r2SCAN gives intermetallic Sc₃Ga [P6₃/mmc] a site magnetic moment (max.) of 0.44 Bohr magnetons, a magnetic polarization J of 0.25 T, a modulus of the electron spin polarization P(E_F) of 73 % and an energy of the lowest non-ferromagnetic order relative to the ferromagnetic state of 12 meV per magnetic atom.